Calculated properties

| Formula | Symmetry | Case | Method | Result |
|---|---|---|---|---|
| Al2TeO6 | P-31m | - | PET-OMAD-S (machine-learned potential) | atomic volume 9.6 A^3/atom |
| V | Im-3m | - | HSE06 | D(E) averaged from about 0.2 eV below to about 0.2 eV above E<sub>F</sub> 1.302 states/eV per atom; ⟨v<sub>F</sub>⟩ 5.289 10⁵ m/s |
| Pd<sub>6</sub>CoIn<sub>2</sub> | C2/m, #12 | on the lattice of Pd6AuIn2 | PBEsol | magnetic moment per atom 0.23 Bohr magnetons per atom |
| Pt5Cu2Al7 | Cmmm | - | PBEsol | atomic volume 13.9 A^3/atom |